Computed values

CoIrAl2 in Fm-3m by DFT-r2SCAN => mean Bader basin volume V_Bader of Co 14.3 Å^3, mean Bader basin volume V_Bader of Ir 27.1 Å^3, mean Bader basin volume V_Bader of Al 4.5 Å^3
PdPt9In2 in P4/mmm by DFT-r2SCAN => nearest-neighbour bond length d(Pd–Pt) 2.78 Å, d_NN(Pt–Pt) 2.78 Å, nearest-neighbour bond length d(Pt–In) 2.82 Å
IrVO5 in C2/c by DFT-r2SCAN => incompressibility 66 GPa
Ti3Ru4Zn in P4/mmm by DFT-r2SCAN => heat of formation -0.65 eV atom⁻¹
Sc2Zr5In in Amm2 by DFT-r2SCAN => n(Sc 3d) per atom summed over filled states 1.8, centroid of the occupied Sc 3d PDOS (E_F = 0) -1.07 eV, n(Zr 4d) per atom summed over filled states 3.1, centroid of the occupied Zr 4d PDOS (E_F = 0) -1.16 eV, n(In 5s) per atom summed over filled states 1.2, centroid of the occupied In 5s PDOS (E_F = 0) -5.95 eV
Mo4Rh2Ir3 in C2/m by DFT-r2SCAN => DOS at the Fermi level 0.75 per eV per atom
MnCoGa2 in P4/mmm by DFT-r2SCAN => largest sphere-integrated spin magnetic moment 3.38 μ_B
CrPTe in P213 by DFT-r2SCAN => net magnetic moment μ 1.00 μ_B/atom
Ti2Ni2InBi in I-42d by DFT-r2SCAN => n(Ti 3d) per atom summed over filled states 2.9, VBM-referenced center of mass of the occupied Ti 3d partial DOS -1.53 eV, n(Ni 3d) per atom summed over filled states 8.8, VBM-referenced center of mass of the occupied Ni 3d partial DOS -2.16 eV, n(In 5s) per atom summed over filled states 1.3, VBM-referenced center of mass of the occupied In 5s partial DOS -5.94 eV
BaAgInTe3 in P21/m by r²SCAN+rVV10 => B/G 1.98, longitudinal sound velocity 3.05 km/s, speed of sound (transverse waves) 1.68 km/s, Debye sound velocity v_D 1.87 km/s, θ_Debye 175 K, theoretical minimum κ_L 0.35 W/m-K
Zr2Pd2In in P42/mnm by DFT-r2SCAN => heat of formation -0.73 eV atom⁻¹
Y2Ni4PdGa3 in P-4m2 by DFT-r2SCAN => n(Y 4d) per atom summed over filled states 2.1, centroid of the occupied Y 4d PDOS (E_F = 0) -2.60 eV, n(Ni 3d) per atom summed over filled states 8.9, centroid of the occupied Ni 3d PDOS (E_F = 0) -1.91 eV, n(Pd 4d) per atom summed over filled states 9.3, centroid of the occupied Pd 4d PDOS (E_F = 0) -3.50 eV
Ta3VFe2 in P4/mmm by DFT-r2SCAN => volume per atom 14.8 Å^3/atom
CoPd2S4 in Imma by DFT-r2SCAN => wavelength of the reflectance dip 430 nm, reflectance at the dip 44 %
SrZn2Ge2 in I4/mmm by DFT-r2SCAN => CIELAB lightness L* 77, colour parameter a* 4, CIE 1976 b* coordinate -4, chroma in the CIE L*a*b* colour space 6
Ti2MoPt in P4/mmm by DFT-r2SCAN => computed band gap including spin-orbit coupling 0.00 eV